Simulation summary

Formula	Space group	Method	Calculated bandgap energy [eV]
NaAgMgSiO4	Pc	HSE06	3.38
YAl4N5	P63mc	HSE06	3.77
Rb2PdGeO4	P21	r²SCAN	2.19
ThZr2N4	Cmcm	HSE06	0.44